Ag₃HfF₇ in Cm | r²SCAN | distance to the convex hull: 14 meV/atom | cohesive energy (E_coh): 4.42 eV per atom | mass density: 6.64 g/cc | formation enthalpy with spin-orbit coupling: -2.495 eV per atom
MgBeTe₂ in Pmn2₁, at T = 300 K | r2SCAN+rVV10 | lattice thermal conductivity along the a axis: 16 W/mK | LTC along the b-axis: 12 W/mK | κL,c: 13 W/mK